FeOCl-type zirconium nitride bromide, in the ZrNI lattice; PBE+D3(BJ); G_VRH: 15.74 GPa; E_VRH: 36.59 GPa; Poisson's ratio ν_H in the Hill approximation: 0.162